Calculated properties

Calculations on ScAl3N4 (Cm) with r2SCAN meta-GGA yield an elastic stiffness constant C46 of 1.0 GPa.

With r2SCAN meta-GGA, we obtain for Ca3C3Se (P-6m2) an elastic stiffness constant C11 of 115 GPa, an elastic stiffness constant C12 of 64.2 GPa, an elastic stiffness constant C13 of 19.7 GPa, an elastic stiffness constant C33 of 136 GPa and an elastic stiffness constant C44 of 29.1 GPa.

With r2SCAN+rVV10 and r2SCAN, we obtain for Ba2LaInS5 (Cmc2_1) an elastic stiffness constant C11 of 98.1 GPa, an elastic stiffness constant C12 of 26.7 GPa, an elastic stiffness constant C13 of 34.6 GPa, an elastic stiffness constant C22 of 29.2 GPa, an elastic stiffness constant C23 of 28.7 GPa and an elastic stiffness constant C33 of 59.8 GPa.

Calculations on ordered AgBSe1.5S0.5 (C2) with r2SCAN meta-GGA yield an elastic stiffness constant C44 of 18.7 GPa, an elastic stiffness constant C55 of 24.0 GPa, an elastic stiffness constant C66 of 26.2 GPa, an elastic stiffness constant C15 of -11.1 GPa, an elastic stiffness constant C25 of 5.3 GPa and an elastic stiffness constant C35 of -0.5 GPa.

Calculations on AgZn2AlTe4 (I-42m) with r2SCAN+rVV10 and r2SCAN yield an elastic stiffness constant C11 of 69.6 GPa, an elastic stiffness constant C12 of 41.6 GPa, an elastic stiffness constant C13 of 43.2 GPa, an elastic stiffness constant C33 of 68.4 GPa, an elastic stiffness constant C44 of 28.5 GPa and an elastic stiffness constant C66 of 28.2 GPa.

With r2SCAN meta-GGA, we obtain for TaSb3O8 (Pc) an elastic stiffness constant C46 of -0.1 GPa.

Calculations on Ca2LaTaO6 (Pc) with r2SCAN meta-GGA yield an elastic stiffness constant C11 of 234 GPa, an elastic stiffness constant C12 of 112 GPa, an elastic stiffness constant C13 of 90.8 GPa, an elastic stiffness constant C22 of 237 GPa, an elastic stiffness constant C23 of 86.6 GPa and an elastic stiffness constant C33 of 217 GPa.

Calculations on Ba3Sn2 (P43212) with r2SCAN meta-GGA yield an elastic stiffness constant C11 of 48.5 GPa, an elastic stiffness constant C12 of 14.6 GPa, an elastic stiffness constant C13 of 17.6 GPa, an elastic stiffness constant C33 of 55.3 GPa, an elastic stiffness constant C44 of 19.9 GPa and an elastic stiffness constant C66 of 9.6 GPa.